First-principles data

crystal & case & method & remark & result \\
\hline
bare Ru(0001) & (1-ethyl-1,4-cyclohexadiene)(ethylbenzene)ruthenium adsorbed on a full inhibitor layer of bis(dimethylamino)dimethylsilane (bound by SiMe2(NMe2)2 → SiC6H17N2* + ½ H2; 1.9 per nm²), less one molecule per cell,, 1.57 nm² cell, gas at 10 Pa & transition-state theory on r²SCAN+rVV10 & not checked against measurements; with estimated vibrations & log10 of the equilibrium fractional coverage by the intact molecule, ignoring reactions (250 °C) 0.0 \\
NH$_{2}$/NH-terminated amorphous Si$_{3}$N$_{4}$ (4.3 NH$_{2}$/nm², 4.3 NH/nm²) & HfCl4 adsorbed on a full inhibitor layer of hexafluoroacetylacetone (enol) (bound by Hhfac + NH2* → C5HO2F6* + NH3; 1.7 per nm²), supercell area 1.16 nm², p$_{gas}$ = 10 Pa & transition-state theory on r²SCAN+rVV10 & not checked against measurements; one patch of a glass that a learned potential made; the slab has a lower form; with estimated vibrations & log10 of the equilibrium fractional coverage by the intact molecule, ignoring reactions (250 °C) -5.9 \\
bare W(110) & MoCl5 adsorbed on a full inhibitor layer of 2,2,6,6-tetramethyl-3,5-heptanedione (enol) (bound by Hthd → C11H19O2* + ½ H2; 1.3 per nm²), 1.48 nm² cell, gas at 10 Pa & transition-state theory on rev-vdW-DF2//r²SCAN+rVV10 & not checked against measurements; with estimated vibrations & log10 of the equilibrium fractional coverage by the intact molecule, ignoring reactions (400 °C) 0.0 \\
clean Cu(111) & pentakis(dimethylamido)tantalum adsorbed on a full inhibitor layer of butanethiol (bound by BuSH → C4H9S* + ½ H2; 6.1 per nm²), less one molecule per cell,, supercell area 1.48 nm², p$_{gas}$ = 10 Pa & transition-state theory on optB88-vdW//r²SCAN+rVV10 & not checked against measurements; with estimated vibrations & log10 of the equilibrium fractional coverage by the intact molecule, ignoring reactions (250 °C) -8.9 \\
methyl-terminated amorphous SiO$_{2}$ with residual OH (2.8 Si-CH$_{3}$ and 1.4 OH per nm²), a model of SiOCH & triisobutylaluminium adsorbed, supercell area 1.45 nm², p$_{gas}$ = 10 Pa & transition-state theory on r²SCAN+rVV10 & not checked against measurements; crowded by its periodic images; one patch of a glass that a learned potential made; the slab may have a lower form & log10 of the equilibrium fractional coverage by the intact molecule, ignoring reactions (250 °C) -4.3 \\
amorphous Al2O3 with 7.2 OH per nm² & H2O adsorbed on a full inhibitor layer of acetic acid (bound by AcOH + OH* → C2H3O2* + H2O; 5.4 per nm²), 1.11 nm² cell, gas at 10 Pa & transition-state theory on ωB97M-V//r²SCAN+rVV10 & r2SCAN+rVV10 missed its lab check on layers' densities and losses; one patch of a glass that a learned potential made; the slab has a lower form & log10 of the equilibrium fractional coverage by the intact molecule, ignoring reactions (250 °C) -4.1 \\
bare TiN(100) slab & bis(ethylbenzene)molybdenum adsorbed on a full inhibitor layer of acetylacetone (enol) (bound by Hacac → C5H7O2* + ½ H2; 3.4 per nm²), supercell area 1.78 nm², p$_{gas}$ = 10 Pa & transition-state theory on optB88-vdW//r²SCAN+rVV10 & not checked against measurements; with estimated vibrations & log10 of the equilibrium fractional coverage by the intact molecule, ignoring reactions (250 °C) -6.9 \\